- Ni3Ge2 [R-3m]: PET-OMat-S (machine-learned potential) formation energy per atom -0.3 eV/atom
- Fe2CoNi3 [P-3m1], (10-10) surface, 8.5 Å film: MACE-MPA-0 (machine-learned potential) surface energy 2.4 J m-2
- monoclinic Sr2PdIn2(001) slab [C2/m, no. 12], 11.0 Å film: HSE06 E_vac − EF 3.1 eV
- monoclinic Zr2IrZn [P2_1/m, no. 11]: r2SCAN a 5.617 Å, b lattice parameter 4.340 Å, unit-cell parameter c 6.739 Å, mass density 9.748 g/cc, mean distance to the closest neighbouring atom 2.730 Å, conventional unit cell angle β 114.1 degrees
- monoclinic PdNb2S2Se4 [C2/m, no. 12], neutral O in an interstitial position, 27-atom cell, from the pure elements: HSE06 (remark: doubtful: it includes the strain energy of another functional's geometry) defect formation enthalpy ΔHf -0.2 eV
- orthorhombic SrAg4Ge2(100) slab [Cmmm, no. 65], 4.4 Å film: PBEsol computed Eg 0.0 eV
- tetragonal potassium tetrafluoroargentate(III) [I4/mcm, no. 140], neutral vacancy on the Ag sublattice, 24-atom cell, from the pure elements: MACE-MPA-0 (machine-learned potential) defect formation enthalpy ΔHf 5.7 eV
- orthorhombic ordered InAs0.75Sb0.25 [Pmm2, no. 25], neutral vacancy on the In sublattice (next to 3 As and 1 Sb), 32-atom cell, from the pure elements: HSE06 (remark: doubtful: it includes the strain energy of another functional's geometry) defect formation enthalpy ΔHf 4.0 eV
- Ti5WMn4 [P4/mmm]: HSE06 (remark: doubtful: it includes the strain energy of another functional's geometry) formation energy per atom 0.5 eV/atom
- Hf3AuGa3 [C2/m]: r2SCAN shortest interatomic distance d_min 2.423 Å
- rhombohedral ScRu2CoGa4(11-20) slab [R-3m, no. 166], 10.6 Å film: r2SCAN surface energy 1.5 J m-2
- Co4Se4Br3Cl [P1]: rev-vdW-DF2 (remark: doubtful: it includes the strain energy of another functional's geometry) E_mix (ref. CoSeBr and CoSeCl, both C2/m) 1.948 meV atom⁻¹
- monoclinic ordered PtSSe0.5Te0.5 [Cm, no. 8], neutral vacancy on the S sublattice (site 2 of 4), 36-atom cell, from the pure elements: r2SCAN+D3(BJ) defect formation enthalpy ΔHf 1.8 eV
- Mg6Pd2AlGa [Pmm2]: HISS+SOC computed Eg 0.0 eV
- cubic Ni7Sn [Fm-3m, no. 225], neutral vacancy on the Ni sublattice (next to 12 Ni), 32-atom cell: PBEsol+DMFT largest paramagnetic-state d-shell local moment at long times 0.320 μB, largest unscreened (instantaneous) d-shell local moment 1.048 μB
- trigonal barium metatantalate(11-20) slab [P-31m, no. 162], 10.7 Å film: HSE06 EA 2.5 eV
- hexagonal HfTi2Te3 [P-62c, no. 190]: PBEsol volume per atom 21 Å3/atom
- monoclinic Sc2BiSbTe6 [Pm, no. 6], nanosheet, 1 layer: LDA (remark: doubtful: it includes the strain energy of another functional's geometry) formation energy per atom -0.6 eV/atom
- tetragonal V4CrIr5 [P4/mmm, no. 123]: r2SCAN mean density of states in a window of roughly ±0.2 eV centred on EF 1.001 states/eV per atom
- tetragonal La9AlSn2 [P4/mmm, no. 123], neutral Al on the La site (site 1 of 4), 24-atom cell: r2SCAN mean outward relaxation of the nearest neighbours around the defect -0.169 Å, largest atomic shift in the host crystal 0.253 Å
- V4AlSe8 [F-43m], (001) surface, 5.0 Å film: r2SCAN mean distance to the closest neighbouring atom 2.383 Å, slab thickness d between the centres of the outermost atoms 2.984 Å, shortest interatomic distance d_min 2.360 Å
- tetragonal La5YAg4 [P4/mmm, no. 123]: PBEsol mean density of states in a window of roughly ±0.2 eV centred on EF 1.210 states/eV per atom, modulus of rigidity (Hill average) 15.53 GPa, polycrystalline Young's modulus (Hill) 42.19 GPa, elastic constant C11 64.26 GPa, elastic constant C12 41.15 GPa, elastic constant C13 44.85 GPa
- orthorhombic NbSn5 [Pmma, no. 51], Nb-site vanadium, 1 in 4: HSE06 mean density of states in a window of roughly ±0.4 eV centred on EF 0.390 states/eV per atom
- Mn3Pt2Ni5 [Pmmm], (110) surface, 8.4 Å film: HSE06 magnetization M 1.7 μB per atom